Hf2Ta2C3 (C2/m, no. 12), compare: mixture / PBEsol against the same mixture relaxed again / energy in PBEsol above the mixture of its competing phases: 13 meV per atom